Compound	Space group	Method	Volume [Å³/atom]
Ti5Cr	Cmmm	r2SCAN	16.2